La on Si's site near the interface of nitrided SiO2 on the polar faces of 4H-SiC, 2.9 Å into the 4H-SiC from interface 1, the Si face, (0001), of 4H-SiC against nitrided SiO2 by TASK (remark: one site in one model) => trap energy ET − EV for the 0/-1 transition, with EV of 4H-SiC 0.77 eV
interstitial C atom close to the interface between Al2O3 and 4H-SiC(0001), 4.0 Å into the amorphous Al2O3 from interface 2, the C face, (000-1), of 4H-SiC against Al2O3, bonded to 1 Al + 2 O at charge +2, bonded to 5 Al at charge -4 by HISS (remark: one site in one model; a metastable level in HSE06; includes a wider rearrangement of the stack; not converged with the cell's size; the same calculation in HSE06 missed its lab check) => trap energy ET − EV for the +1/0 transition, with EV of 4H-SiC 0.94 eV